Calculated properties

Crystal  Space group  Case  Theory  Result  measured
WSc<sub>3</sub>O<sub>7</sub>(110) surface  No. 20  half a layer of O termination above 2 O and O, from the bulk band edges  HSE  ionisation energy 5.76 eV  -
simple cubic Bi  Pm-3m  (110) surface, ending in half a plane of Bi over Bi  r2SCAN+rVV10  workfunction 4.13 eV  Bi (R-3m): work function 4.35 eV (polycrystal)